Calculated properties

Calculations on (C4H8N10)Cl2·2H2O [P-1, #2] with r²SCAN+rVV10 yield a C44 of 10.0 GPa, a C55 of 13.2 GPa, a C66 of 16.7 GPa, a C14 of -0.7 GPa, a C15 of -1.7 GPa and a C16 of 6.8 GPa.